## Ba4Ga2Te2S5 [P4/mbm]
r²SCAN+rVV10 results
one-dimensional rms displacement of Ba atoms at 298 K: 0.102 Å
one-dimensional rms displacement of Ga atoms at 298 K: 0.098 Å
one-dimensional rms displacement of Te atoms at 298 K: 0.100 Å
one-dimensional rms displacement of S atoms at 298 K: 0.105 Å

## strontium thioindate [Cccm]
r²SCAN+rVV10 results
one-dimensional rms displacement of Sr atoms at 298 K: 0.115 Å
one-dimensional rms displacement of In atoms at 298 K: 0.114 Å
one-dimensional rms displacement of S atoms at 298 K: 0.111 Å

## KZnSb [P63/mmc]
r²SCAN+rVV10 results
one-dimensional rms displacement of K atoms at 298 K: 0.144 Å
one-dimensional rms displacement of Zn atoms at 298 K: 0.119 Å
one-dimensional rms displacement of Sb atoms at 298 K: 0.119 Å

## Pt2SeS3 [C2/m]
r²SCAN+rVV10 results
one-dimensional rms displacement of Pt atoms at 298 K: 0.072 Å
one-dimensional rms displacement of Se atoms at 298 K: 0.082 Å
one-dimensional rms displacement of S atoms at 298 K: 0.083 Å